Calculated properties

## cesium potassium iodide (CsK2I3) (P-3m1, No. 164)
N12 results
elastic Debye temperature θD: 111.9 K